Calculated properties

formula	symmetry	case	functional	wavenumber of the lowest-lying optical phonon at the Brillouin zone centre (negative if imaginary) [cm-1]	average high-frequency dielectric constant	static refractive index n(0) averaged over directions	birefringence n∥ − n⊥ relative to the optic axis
tetragonal lithium hexafluorotitanate	P42/mnm, #136	at 3 GPa	DFT (PBEsol)	55.91	2.550	1.597	0.024